Simulation summary

Compound	Symmetry	Case	Method	Remark	Result
KTlS	P21/m	(100) surface, 5.6 Å film	r2SCAN meta-GGA	-	ionisation energy 3.59 eV
CaLa2In9	P4/mmm	V_In^× center (site 3 of 4), 24-atom supercell	r2SCAN meta-GGA	-	electronic density of states near the Fermi level (within about 0.4 eV) 0.486 states/eV per atom
stibnite Sb2S3	Pnma	sheet, 2 layers	rev-vdW-DF2	-	ionisation energy 5.58 eV
LaNiCuSi2	P4/nmm	(100) surface, 8.2 Å film	DFT (PBEsol)	-	E_vac − E_F 3.91 eV
Sn2Si5Ge7	P1	V_Ge^× center (site 7 of 7), 28-atom supercell	r2SCAN meta-GGA	-	average nearest-neighbor outward relaxation at the defect site -0.422 Å; largest displacement of a host atom 1.273 Å
YScB4	P6/mmm	neutral Y-on-Sc antisite, 24-atom cell, from the pure elements	DFT-LDA	doubtful: it includes the strain energy of another functional's geometry	defect formation energy 0.77 eV
CaTaGe(101) slab	P4/nmm	t_film = 14.3 Å	DFT (PBEsol)	-	surface energy 1.78 J m⁻²
Mg4ZrZn5(110) slab	P4/mmm	t_film = 6.8 Å	DFT (PBEsol)	doubtful	electronic density of states near the Fermi level (within about 0.2 eV) 0.539 states/eV per atom